A Li_Al center in alpha-aluminum oxide (space group R-3c, no. 167) (charge -1, spin 1/2, about C1 symmetry, nucleus: Li with 5 O at 1.83 to 2.23 Å, part of the defect, 2.41 Å from the atom with the most spin) was studied in hybrid DFT (HSE06), where its A(⁷Li) principal value (smallest in magnitude) equals 1.43 MHz, its intermediate-magnitude principal value of the ⁷Li hyperfine tensor equals -4.26 MHz and its A(⁷Li) principal value (largest in magnitude) equals -4.34 MHz.